{"formula": "C2 N3 Ti5", "sg": "#12", "case": "(1 0 0) surface, 10.1 Å film", "xc": "optB88-vdW", "remark": "doubtful: the k-mesh, or the interpolation on it, may be too coarse", "electronic DOS in a window of about ±0.2 eV centered on the Fermi energy [states/eV per atom]": 0.340}